Q: What does GGA-PBEsol give for w-AlN:Ga with Ga at 50% of cation sites (cell relaxed to zero stress, single Al$_{24}$Ga$_{24}$N$_{48}$ SQS, all units switched together via the layered hexagonal phase) (remark: the same calculation in r2SCAN+rVV10 missed its lab check; real films switch at far lower fields)?
A: The intrinsic switching field from the maximum slope of the energy path, forward is 38.4 MV/cm and the E$_{c}$,int from the path's maximum slope, backward direction is 38.4 MV/cm.

Task: estimate the r²SCAN+rVV10 result for HNEtMe adsorbed on Ru(0001), with a full layer of H in fcc hollows (0.99 intact molecules per nm²).
Answer: minimum N-Ru distance between adsorbate N and surface Ru 2.65 Å, largest-magnitude change in C-N bond length on adsorption (signed) 0.013 Å and largest-magnitude change in C-H bond length on adsorption (signed) -0.011 Å